Calculated properties

dichromium carbide (P-3m1)
functional: DFT-PBE
density of states N(E) averaged over approximately EF ± 0.2 eV: 0.733 states/eV per atom
avg. Fermi velocity vF: 3.737 10⁵ m/s